First-principles data

r²SCAN predicts that CaMnC (#123) has a magnetic moment of 0.0 μB/atom.

r²SCAN gives FeGaAl (#107) a B0 of 123 GPa.